crystal & space group & functional & result & measured \\
\hline
tetragonal LiMg$_{2}$AlS$_{4}$ (lithium magnesium aluminum sulfide) & I$\bar{4}$ & LDA & attenuation length at a wavelength of 30.4 nm from time-dependent DFT 420.9 nm; attenuation length at a wavelength of 58.4 nm from time-dependent DFT 27.9 nm; TD-DFT reflectivity R at λ = 30.4 nm 0.11 %; TD-DFT reflectivity R at λ = 58.4 nm 4.3 %; 1/e absorption depth at 30.4 nm normalised to that at 58.4 nm 15.1 & - \\
tetragonal Ba$_{3}$Ca$_{2}$Ge$_{3}$ (barium calcium germanide) & I$\bar{4}$2m & r2SCAN & transport spin polarisation P$_{t}$ (negative for minority spin) 0.0 %; smallest principal plasma frequency 0.42 eV; largest principal plasma frequency 2.22 eV; resistivity–mean free path product 55.7 10⁻¹⁶ Ω m²; resistivity × electron MFP, best axis 38.0 10⁻¹⁶ Ω m²; product of bulk resistivity and mean free path along the least favourable axis 831.8 10⁻¹⁶ Ω m² & - \\
tetragonal CuAl$_{4}$Sb$_{3}$Te$_{2}$ & I$\bar{4}$m2 & HSE06 & theoretical E$_{g}$ 1.57 eV & - \\
cubic intermetallic Mg$_{2}$NiSn & F$\bar{4}$3m & r2SCAN+rVV10 & magnetic moment per atom 0.00 μB/atom & - \\
monoclinic strontium fluoroberyllate & P2$_{1}$/c & r2SCAN & D$_{calc}$ 3.77 g/cm3; E$_{compound}$ − E$_{competing}$ phases -54 meV atom⁻¹ & - \\
tetragonal KGaAs (potassium gallium arsenide) & P4/nmm & r2SCAN & energy width of the hyperbolic regime 0.84 eV; CIELAB chroma 11; L* 71; colour coordinate a* -10; b* component in CIE L*a*b* color space -5; smallest principal plasma frequency ħω_p 1.01 eV & - \\
tetragonal lead monoxide & P4/nmm & HSE06 & static k value 13.6 & static permittivity 25.9 (tetragonal) \\
Ba2YPaO6 & Fm-3m & r2SCAN & ion-clamped dielectric constant 4.05 & - \\
hexagonal Th$_{5}$SiSb$_{3}$ & P6$_{3}$/mcm & PBEsol & mean linear thermal expansion coefficient at room temperature (full QHA, PBEsol) 9.1 ppm/K; fraction of the positive thermal expansion canceled by negative-Grüneisen modes at room temperature (PBEsol) 0.0 %; PBEsol-calculated average linear TEC mismatch with a 8 × 10⁻⁶ K⁻¹ target in the range 300–1000 K 1.0 ppm/K & - \\
tetragonal CdMnSe$_{2}$ (cadmium manganese selenide) & P$\bar{4}$m2 & r2SCAN+rVV10 & mean atomic volume 26.4 Å³ per atom & - \\
orthorhombic TlCuZrS$_{3}$ (thallium copper zirconium sulfide) & Cmcm & r2SCAN & magnetic moment per atom 0.00 μB/atom & - \\
rhombohedral intermetallic Th$_{6}$Pd$_{5}$Ag$_{3}$ & R3 & r2SCAN & D$_{calc}$ 11.24 g/cm3; cohesive energy E$_{c}$ 5.15 eV/atom; total DOS at the Fermi energy 0.732 per eV per atom & - \\
hexagonal intermetallic NaLi$_{3}$Pt$_{2}$ & P$\bar{6}$m2 & r2SCAN+rVV10 & mean atomic volume 14.6 Å³ per atom & - \\
orthorhombic Ca$_{3}$In$_{2}$P$_{4}$ (calcium indium phosphide) & Pnnm & r2SCAN & D$_{calc}$ 3.64 g/cm3; E$_{compound}$ − E$_{competing}$ phases -11 meV atom⁻¹; cohesive energy E$_{c}$ 3.75 eV/atom & - \\
cubic scandia & - & the Bethe-Salpeter equation (on r2SCAN's bands) & BSE-calculated electron–hole binding energy of the lowest-lying spin-singlet exciton 0.510 eV; energy of the first bright exciton relative to the lowest singlet exciton 327 meV; energy of the first non-dark singlet exciton relative to the lowest singlet 293 meV; total oscillator strength of the lowest bright exciton 0.23 per nm³; polarization-maximized oscillator strength of the lowest bright excitonic transition 0.2 per nm³; energy of the lowest singlet exciton relative to the lowest triplet 26.0 meV & - \\
orthorhombic BaPdO$_{2}$ (barium palladium oxide) & Cmcm & r2SCAN & ion-clamped dielectric constant 5.11 & - \\
orthorhombic Lu$_{3}$Ir$_{2}$Ge$_{3}$ (lutetium iridium germanide) & Cmcm & r2SCAN & D$_{calc}$ 12.29 g/cm3; E$_{compound}$ − E$_{competing}$ phases 2 meV atom⁻¹; cohesive energy E$_{c}$ 5.84 eV/atom; total DOS at the Fermi energy 0.35 per eV per atom & - \\
rhombohedral CsScO$_{2}$ (cesium scandium oxide) & R3m & PBEsol & theoretical E$_{g}$ 2.42 eV & - \\
tetragonal intermetallic Li$_{2}$BaPd$_{2}$ & P4/mmm & PBEsol & enthalpy of formation -0.41 eV/atom & - \\
hexagonal intermetallic Mg$_{6}$AuGa$_{2}$ & P$\bar{6}$2c & r2SCAN & magnetic moment per atom 0.00 μB/atom & - \\
anatase titania & I4$_{1}$/amd & r2SCAN, of the electrons alone, at long wavelengths & refractive index 2.452; optical anisotropy Δn 0.090 & refractive index 2.55 (anatase, in air), size of the birefringence 0.073 (anatase, at 589 nm, uniaxial negative) \\
LiMo2Te4F & P63/mmc & HSE06 & theoretical direct band gap 1.61 eV & - \\
orthorhombic RaGa$_{2}$S$_{4}$ (radium gallium sulfide) & Cccm & r2SCAN & magnetic moment per atom 0.00 μB/atom & - \\
YRh6Si3P & P-6m2 & r2SCAN & mean atomic volume 14.3 Å³ per atom & - \\
hexagonal YAlSi (yttrium aluminum silicide) & P$\bar{6}$m2 & r2SCAN & D$_{calc}$ 3.97 g/cm3; E$_{compound}$ − E$_{competing}$ phases 8 meV atom⁻¹; cohesive energy E$_{c}$ 4.79 eV/atom; total DOS at the Fermi energy 0.12 per eV per atom & - \\
rhombohedral Li$_{3}$GeSb$_{3}$Te$_{7}$ & R3 & r2SCAN+rVV10 & D$_{calc}$ 5.69 g/cm3; E$_{compound}$ − E$_{competing}$ phases 18 meV atom⁻¹; cohesive energy E$_{c}$ 2.93 eV/atom & - \\
tetragonal intermetallic RbRa$_{4}$BaAg$_{2}$ & P4/mmm & r2SCAN+rVV10 & D$_{calc}$ 5.30 g/cm3; E$_{compound}$ − E$_{competing}$ phases 72 meV atom⁻¹; cohesive energy E$_{c}$ 2.04 eV/atom; total DOS at the Fermi energy 0.81 per eV per atom & - \\
hexagonal CaPb$_{4}$(PO$_{4}$)$_{3}$(OH) & P6$_{3}$ & HSE06 & theoretical E$_{g}$ 5.16 eV & - \\
trigonal ThAl$_{2}$C$_{2}$ (thorium aluminum carbide) & P$\bar{3}$m1 & r2SCAN, from the optical spectrum & Drude plasma energy ħω_p 3.44 eV & - \\
KNbMoO6 & P1 & r2SCAN, of the electrons alone, at long wavelengths & refractive index 2.081; optical anisotropy Δn 0.103 & - \\
cubic SrPtAs (strontium platinum arsenide) & P2$_{1}$3 & PBEsol & mean atomic volume 23.4 Å³ per atom & - \\
B1 silver(I) bromide & - & HSE06 with spin-orbit coupling & theoretical E$_{g}$ 1.91 eV & band gap 2.71 eV (indirect) \\